formula, space group, theory, remark, net spin moment [μ_B/atom]
Ta4C3 (tantalum carbide), R3m, r2SCAN, -, 0.00
Cs3MoO4 (cesium molybdenum oxide), P-1, r²SCAN+U, the magnetic order is undecided, 0.12
PbPtSe (lead platinum selenide), Pca21, r²SCAN+rVV10, -, 0.00
Au3TaSe4 (gold tantalum selenide), P-43m, r²SCAN+rVV10, -, 0.00
Ta3B2C, Cmmm, r2SCAN, -, 0.00
CuRhO2 (copper rhodium oxide), P3m1, r²SCAN+U, -, 0.00
SbNOF6, Pa-3, r²SCAN+rVV10, -, 0.00
ordered In0.125Al0.875N, Cm, r²SCANh, -, 0.00
Rb6MnInO6 (rubidium manganese indium oxide), P2/m, r²SCAN+U, -, 0.00
ScNi2B2C, P4/mmm, r2SCAN, -, 0.00
V2Os7C, P-6m2, r2SCAN, the magnetic order is undecided, 0.00
Ba3ZrSnO6, R-3c, r2SCAN, -, 0.00
Ba2InSb3Te, Cm, r2SCAN, -, 0.00
CaBa4Sb3O12, Im-3m, r2SCAN, -, 0.00
mercury indium sulfide, I-4, r²SCAN+rVV10, -, 0.00
bismuth magnesium titanate, R3, HSEsol, -, 0.00
scandium disilicate, P21/c, r²SCAN+rVV10, -, 0.00
TiWN3 (titanium tungsten nitride), Imm2, r2SCAN, -, 0.00
ScSbO4, Cmmm, r2SCAN, -, 0.00
Zr7N6 (zirconium nitride), R-3, r2SCAN, -, 0.00
ordered HgAs1.5P0.5, Pm, r2SCAN, -, 0.00
Al2AgSi2As5, P21, r2SCAN, -, 0.00
Ga2Ca5O3N2, I4/mmm, r2SCAN, -, 0.00
CuIn7Se10 (copper indium selenide), P1, r2SCAN, -, 0.00
HfVO4 (hafnium vanadium oxide), P21/c, r²SCAN+U, the magnetic order is undecided, 0.17
Os2CoAs4P2, P-1, r2SCAN, -, 0.00
cesium telluride, P-3m1, HSE06+D3, -, 0.00
K2NiF5 (potassium nickel fluoride), Pnma, r²SCAN+U, -, 0.00
Ir2InSb (iridium indium antimonide), P-6m2, r2SCAN, -, 0.00
AlTiNbO6, P42nm, r2SCAN, -, 0.00
AlGaTeSe, P63mc, r²SCAN+rVV10, -, 0.00
Ti4PdB6 (titanium palladium boride), P-6m2, r2SCAN, -, 0.00